First-principles data

With HSE06 on r²SCAN geometries, we obtain for an In atom (bonded to 4 O; to 5 O without the defect; 2.28 Å from the defect) at an O vacancy (charge +2; the missing O was bonded to 2 In and 2 Zn; nearest metals Zn at 1.9 Å, Zn at 2.3 Å, In at 2.3 Å, In at 3.0 Å and Zn at 3.3 Å) in amorphous InGaZnO4 with a low mass density of 4.75 g cm⁻³ (remark: such values missed their lab check, which had only other elements; a learned potential made the glass; the structure isn't a minimum in HSE06; includes a lasting rearrangement of the glass) an indium-115 quadrupolar coupling C_Q of -193 MHz.
With harmonic transition-state theory on r²SCAN+rVV10//rev-vdW-DF2, we obtain for the elementary step CCHCHCO* + * → CCHCHC* + O* on Rh(111) (remark: the same calculation in rev-vdW-DF2 missed its lab check on barriers; the slab's lower magnetic state isn't used) a log10 of the rate constant of the forward reaction in s⁻¹ at 200 °C of -6.0, a log10 of the rate constant of the forward reaction in s⁻¹ at 300 °C of -2.6, a log10 of the rate constant of the forward reaction in s⁻¹ at 400 °C of -0.2 and a log10 of the reverse rate coefficient in s⁻¹ per surface site at 300 °C, for unit coverages of the reacting species of -3.3.
With r²SCAN, we obtain for the 99 O atoms in amorphous mixed oxide of indium, gallium and zinc in the atomic proportions 2:1:1 (quenched structure 4, no defects) (remark: not checked against measurements; a learned potential made the glass) an initial-state O 1s BE shift vs. the overall O mean, averaged over the 3 atoms with 2 Ga and 1 Zn nearest neighbors of 0.33 eV, an initial-state O 1s BE shift vs. the overall O mean, averaged over the 13 atoms with 2 In and 1 Ga nearest neighbors of -0.06 eV, an initial-state O 1s BE shift vs. the overall O mean, averaged over the 3 atoms with 2 In and 2 Ga nearest neighbors of 0.47 eV, a mean initial-state O 1s BE of the 11 atoms with a first shell of 2 In, 1 Ga and 1 Zn minus that of all O atoms of 0.18 eV, an initial-state O 1s BE shift vs. the overall O mean, averaged over the 7 atoms with 2 In and 1 Zn nearest neighbors of -0.44 eV and an initial-state O 1s BE shift vs. the overall O mean, averaged over the 11 atoms with 2 In and 2 Zn nearest neighbors of -0.06 eV.
With PBEsol, we obtain for Pbcn-phase ZrO2 with Sc and Ta substituting 6.25% and 6.25% of the cations, respectively (fully relaxed, single Zr28Sc2Ta2O64 SQS) (remark: not checked against measurements) a smallest of the three pseudocubic lattice parameters of 4.959 Å, a length of the middle pseudocubic axis of 5.190 Å and a max(a_pc, b_pc, c_pc) of 5.676 Å.
With r²SCAN+rVV10, we obtain for the reaction Si-O + HCl → Si-Cl + H-O of one molecule with one Si-O bond in Si36O75H6 model of amorphous SiO2 with a 1:6 OH-to-Si ratio (transition structure for scission of a representative 1.64 Å bond in a 132° Si–O–Si bridge, target Si bound to 4 O, departing O to 2 Si) (remark: the glass is a bond-switching model; the highest of 2 saddles) an imaginary frequency (rest of the glass fixed) of 722 1/cm, a distance of the departing oxygen atom from the attacked silicon atom of 1.72 Å, a Si–Cl distance (attacked atom to the molecule's Cl) of 2.58 Å, a distance between the attacking molecule's chlorine and the transferring hydrogen of 1.64 Å and a leaving O–transferred H separation of 1.17 Å.
Calculations on Ca-doped monoclinic Hf0.5Zr0.5O2 (P21/c) with Ca on 9.38% of cation sites and charge-compensating vacancies on 4.69% of O sites (fully relaxed, single Zr15Hf14Ca3O61 SQS) with r²SCAN+rVV10 yield a density of 7.334 g/cm^3 and an effective frequency of the polar phonons of 340 1/cm.
Calculations on HfCl4 adsorbed on a full inhibitor layer of ethanol (bound by EtOH + OH* → C2H5O* + H2O; 4.5 per nm²), less one molecule per cell, on hydroxylated monoclinic ZrO2(-111), with 4.5 bridging OH per nm² (1.33 nm² cell) with transition-state theory on optB88-vdW//r²SCAN+rVV10 (remark: not checked against measurements; with estimated vibrations) yield an E_a(molecular desorption, 250 °C) in the Arrhenius rate law of 2.51 eV, a base-10 logarithm of the rate constant for desorption of the intact molecule in s⁻¹ at 150 °C of -12.6, a base-10 logarithm of the rate constant for desorption of the intact molecule in s⁻¹ at 250 °C of -6.9 and a base-10 logarithm of the rate constant for desorption of the intact molecule in s⁻¹ at 350 °C of -3.0.
With optB88-vdW//rev-vdW-DF2, we obtain for the reaction N(CH3)2* + HI* → HN(CH3)2* + I* on Mo(110) (remark: not checked against measurements) a reaction energy with each species adsorbed separately of -1.72 eV.
Calculations on perovskite-phase PbTiO3 (biaxially strained (001) film, ε = -2%, space group P4mm, pseudo-cubic frame with a ≤ b) with PBEsol (remark: the same calculation in r2SCAN+rVV10 missed its lab check; the cell is polar, so this may be a frozen ferroelectric's response; r2SCAN+rVV10 missed a lab check of how strain shifts anatase's soft mode) yield a soft TO mode frequency for E ∥ a of 78 1/cm, an ω_soft (E ∥ b) of 78 1/cm, a soft-mode frequency (E ∥ c) of 142 1/cm, a Δε_soft/ε_ion along a of 0.70, a fractional soft-mode contribution to ε_ion along b of 0.70 and a soft-mode fraction of the ionic dielectric constant along c of 0.59.
Calculations on an O atom (bonded to 3 Ga at 1.83 to 1.93 Å) in amorphous Ga2O3 (defect-free, quenched sample 4) with LAK on r²SCAN geometries (remark: such values missed their lab check; a learned potential made the glass) yield a nuclear quadrupole coupling constant C_Q of ¹⁷O of 4.52 MHz.
With scalar-relativistic r²SCAN, we obtain for an isolated N⁰–Mg⁰ atom pair (sign convention: + for a positive Mg end, state: lowest found) an electric dipole moment at an internuclear distance of 0.07 Å of 5.46 D, an electric dipole moment at an internuclear distance of 0.1 Å of 6.26 D, an electric dipole moment at an internuclear distance of 0.125 Å of 3.97 D, an electric dipole moment at an internuclear distance of 0.15 Å of -0.51 D, an electric dipole moment at an internuclear distance of 0.2 Å of -0.91 D and an electric dipole moment at an internuclear distance of 0.25 Å of -1.78 D.
Calculations on tricarbonyl(trimethylenemethane)ruthenium adsorbed on a full inhibitor layer of bis(dimethylamino)dimethylsilane (bound by SiMe2(NMe2)2 + H* → SiC4H12N* + C2H7N; 1.4 per nm²), less one molecule per cell, on Cu2O(100) with 5.6 bridging OH per nm² (a model of copper's native oxide) (1.43 nm² cell) with rev-vdW-DF2//r²SCAN+rVV10 (remark: not checked against measurements) yield an energy of molecular adsorption, with negative values meaning bound of -0.57 eV.
Calculations on the elementary step CH3CHOH* + * → CH2CHOH* + H* on Ni(111) with optB88-vdW//rev-vdW-DF2 (remark: the same calculation in rev-vdW-DF2 missed its lab check) yield an E_a from the adsorbed reactant of 0.63 eV.
Calculations on tetragonal (P42/nmc) Hf0.5Zr0.5O2 with Ti on 12.5% of the cation sites (clamped to the polar phase's (111) plane at 0% biaxial strain, in its own lowest orientation, one quasi-random Hf14Zr14Ti4O64 cell) with PBEsol (remark: not checked against measurements; the tetragonal cell is distorted, and is tetragonal only on average) yield a smallest of the three pseudocubic lattice parameters of 5.035 Å, a length of the middle pseudocubic axis of 5.037 Å and a max(a_pc, b_pc, c_pc) of 5.240 Å.
Calculations on substitutional Si on the Al site at the Al3Sc(111)/Ru(0001) coincidence interface (one solute per 0.87 nm² of interface, lattice-matched at 3:13 surface cells with a 16.1° twist, mismatch strain of 2.7% and 2.7% taken up by Ru) with PBEsol (remark: not checked against measurements; an idealized interface, with no sites tried inside the Ru) yield a ΔE_seg for the lowest-energy segregation site, bulk Al3Sc substitutional reference (negative = attractive) of -0.34 eV.
With optB88-vdW//rev-vdW-DF2, we obtain for HCN* → CN* + H* on the Mo/N-terminated β-Mo2N(001) surface (remark: the same calculation in rev-vdW-DF2 missed its lab check) an E_a from the adsorbed reactant of 0.32 eV and a TS energy vs. gas-phase reactant of -1.98 eV.
Calculations on the etch step (*Si)SnF3 + HF(g) → *SiH + SnF4(g) (HF breaking the last Sn-Si back bond; once the site has reacted with 2 F2; Sn in place of the reacting Si atom) on (2×1)-reconstructed Si(100) surface with each dimer atom capped by a single F (in-plane cell area of 1.18 nm²) with r²SCAN+rVV10 (remark: its k-points omit Γ, so the gap may be too wide; may include the relief of strain in an etched pit) yield a computed band gap E_g of the thin slab after reaction (surface states included, any gas-phase product removed) of 1.63 eV.
Calculations on F-43m SiGe containing 8.7×10²⁰ cm⁻³ of Sb_Si defects (3.7% of Si sites) (ordered-alloy model without spin-orbit coupling, periodic arrangement of neutral dopant atoms, undoped bulk r2SCAN cell dimensions) with TASK on r²SCAN geometries (remark: the same calculation in HSE06 missed its lab check) yield a rigid-band electron optical effective mass of the undoped host at equal carrier density of 0.362 m_0 and a ħω_p (unscreened, undoped host in the RBA, equal electron density) of 1.82 eV.
With LDA on r²SCAN+rVV10 geometries, we obtain for a shorted capacitor of wurtzite AlN (0001) between CoSi2(110) electrodes (8 cation planes thick, fluorite-type CoSi2 strained to fit the film, abrupt single-domain model) (remark: the same calculation in HSE06 missed its lab check) an electron Schottky barrier height with polarization pointing away from the interface of 1.46 eV, an electron Schottky barrier height with polarization pointing toward the interface of 2.46 eV, a hole Schottky barrier height with polarization pointing away from the interface of 2.89 eV and a hole injection barrier at the electrode to which the polarization points of 1.89 eV.
Calculations on the gas-phase dissociative electron attachment e⁻ + toluene → Ph + CH3⁻ with ωB97M-V//ωB97X-D3(BJ) (remark: not checked against measurements) yield a thermochemical threshold at 0 K of 4.37 eV.
Calculations on the binding of the C2H4NO2⁻ anion to [Co(H2O)6]²⁺ yielding [Co(C2H4NO2)(H2O)4]⁺ + 2 H2O in water (ligand, in any protonation state: acetohydroxamate) with PBE0-D3(BJ)/SMD//B3LYP-D4 with no outer waters (remark: the same calculation in ωB97M-V/SMD missed its lab check; the method's mean absolute error on like measurements is 8.8 log units) yield a common logarithm of the equilibrium binding constant at 25 °C of 16.0.
Calculations on an isolated Ba⁰–Hg⁰ atom pair (most stable electronic state found, E = 0 for the dissociated atoms) with scalar-relativistic MP2 (remark: not checked against measurements) yield a pair interaction energy at an interatomic distance of 1.1 Å of 238.3 eV, a pair interaction energy at an interatomic distance of 1.2 Å of 155.5 eV, a pair interaction energy at an interatomic distance of 1.3 Å of 103.4 eV, a pair interaction energy at an interatomic distance of 1.4 Å of 69.86 eV, a pair interaction energy at an interatomic distance of 1.5 Å of 47.87 eV and a pair interaction energy at an interatomic distance of 1.6 Å of 33.21 eV.
With r²SCAN-D4//ωB97X-D3(BJ), we obtain for gaseous BMe2I (name: iododimethylborane) an IE_ad of 9.03 eV.
Calculations on the ligand transfer F* + In(CH3)3 → CH3* + InF(CH3)2, which hands CH3 to a top Hf atom (originally bonded to 5 F and 1 O) on non-crystalline HfO2 with 6.7 F atoms per square nanometre (cell area 1.19 nm²) with rev-vdW-DF2//r²SCAN+rVV10 (remark: r2SCAN+rVV10 missed its lab check on barriers; a higher saddle may lie on the way; a lower path may exist; one patch of a glass that a learned potential made; the barrier may be largely the molecule's release from another site; the ligand ends on another atom; the surface is metastable, as it has a lower form) yield an overall energy barrier, desorption included (largest energy rise from any state to any later state) of 2.04 eV.
Calculations on a substitutional chromium impurity at the silicon site in β-Si3N4 (charge 0, spin 1, about Cs symmetry, nucleus: Si with 4 N at 1.73 to 1.74 Å, 2.98 Å from the atom with the most spin) with PBEsol on HSE06 geometries yield a ∫(ρ↑ − ρ↓) dV over the atom's Voronoi cell of 0.006 electrons.
With B2GP-PLYP-D3(BJ)//ωB97X-D3(BJ), we obtain for the gas-phase dissociative ionization e⁻ + IrCp(CO)2 → Ir(CO)2⁺ + Cp + 2 e⁻ (remark: not checked against measurements; a ground state's spin is unsure) a thermochemical threshold at 0 K of 12.91 eV.
Calculations on the sixth transition state in the aqueous cleavage of the Si-N bond of Si(NH2)3-NHSiH3 (a cluster model of silicon nitride) by HF with H3PO4 (3 further explicit waters, etchant at 1 mol/L, its parts already together, associative path; at this point: Si-N breaks) with B3LYP-D4/C-PCM yield a length of the Si–N bond to the leaving group of 3.277 Å and an absolute value of the imaginary frequency of 72 1/cm.
With RPBE//r²SCAN+rVV10, we obtain for the etch step *PtCl3 + *Cl → PtCl4(g) (the Pt is an adatom, and takes Cl from the terrace) on Pt(111) with 0.9 Cl per nm² on its terrace (1.07 nm² cell) (remark: not checked against measurements; its electronic state is in doubt; the open-shell product is less sure) an overall energy barrier, desorption included (largest energy rise from any state to any later state) of 2.34 eV.
Calculations on a substitutional gold impurity at the hafnium site in HfZrO4 (No. 65) with r²SCAN with HSE06 band edges (remark: spin-orbit coupling matters here, and is left out; less sure for a partly filled d or f shell; the host's gap may be too narrow) yield a trap level E_t − E_v (2−/−) of 2.76 eV, a trap depth E_c − E_t (2−/−) of 2.54 eV, a trap level E_t − E_v (3−/2−) of 3.31 eV and a trap depth E_c − E_t (3−/2−) of 1.99 eV.
With r²SCAN ΔSCF on HSE06 geometries, we obtain for a C atom (bonded to 1 H at 1.09 Å and 3 Si at 1.98 to 2.01 Å; 4.8 Å from the defect's centre; 0.5 Å into the amorphous SiO2 from the interface at the Si face (0001) of 4H-SiC) at interstitial H (charge -1; 5.3 Å into the amorphous SiO2 from the interface at the Si face (0001) of 4H-SiC) in a stack of SiO2 (nitrided) on SiC (4H polytype, polar planes) (remark: atoms' shifts narrowly missed their lab check; one small model of the interface; atoms move off their sites) a C 1s binding energy shift with respect to the same atom without the defect of -0.27 eV.
Calculations on P on O's site in bixbyite In2O3 (Ia-3) with r²SCAN with HSE06 band edges (remark: an unsure finite-size correction; the host's gap may be too narrow; this method missed its lab check) yield a trap level E_t − E_v (3+/5+) of 1.87 eV, a trap depth E_c − E_t (3+/5+) of 0.74 eV, a trap level E_t − E_v (+/3+) of 2.13 eV and a trap depth E_c − E_t (+/3+) of 0.47 eV.
Calculations on a T-phase (P4mm) PbTiO3 (001) layer between two grounded Pt (001) contacts (21 cation planes thick, ending in TiO2, fcc Pt strained to fit the film, abrupt single-domain model, planes counted from the interface that the polarization points away from) with r²SCAN+rVV10 (remark: not checked against measurements) yield a DOS at the Fermi level in cation layer 13 of 2.4e-06 per eV per cation, a DOS at the Fermi level in cation layer 14 of 7.5e-07 per eV per cation, a DOS at the Fermi level in cation layer 15 of 4.5e-05 per eV per cation, a DOS at the Fermi level in cation layer 16 of 1.3e-05 per eV per cation, a DOS at the Fermi level in cation layer 17 of 0.00086 per eV per cation and a DOS at the Fermi level in cation layer 18 of 0.00073 per eV per cation.